Calculated properties

Task: estimate the r2SCAN+rVV10 result for monoclinic NbW3S3Se4Te in Cm (remark: doubtful: it includes the strain energy of another functional's geometry).
Answer: mixing energy relative to W4S3Se4Te and Nb4S3Se4Te in the Cm structure 5.728 meV per atom